DFT results

[LAK on r2SCAN geometries] amorphous InGaZnO4 of low density (5.53 g/cm³), In atom (bonded to 5 O at 2.07 to 2.16 Å), defect-free, quenched sample 4 (remark: such values missed their lab check, which had only other elements; a learned potential made the glass): nuclear quadrupole interaction constant C_Q(¹¹⁵In) = 256 MHz
[r²SCAN] amorphous In-Ga-Zn-O (In:Ga:Zn = 4:1:1), In atom (bonded to 5 O at 2.06 to 2.21 Å), quenched sample no. 1, free of defects (remark: such values missed their lab check, which had only other elements; a learned potential made the glass): nuclear quadrupole interaction constant C_Q(¹¹⁵In) = -251 MHz, electric-field-gradient (EFG) asymmetry η = 0.35
[r²SCAN] amorphous In-Ga-Zn oxide (In:Ga:Zn = 2:1:1), In atom (bonded to 6 O; 3.84 Å from the defect) at an O vacancy holding one H (charge -1; as H on metal; the missing O was bonded to 1 In, 1 Ga and 1 Zn; nearest metals Zn at 1.9 Å, In at 2.2 Å, Ga at 2.4 Å, Ga at 3.0 Å and Ga at 3.4 Å) (remark: such values missed their lab check, which had only other elements; a learned potential made the glass; metals trap two of the electrons, and in HSE06 such forms are almost never as stable as charge +1; includes a lasting rearrangement of the glass): nuclear quadrupole interaction constant C_Q(¹¹⁵In) = -253 MHz, electric-field-gradient (EFG) asymmetry η = 0.40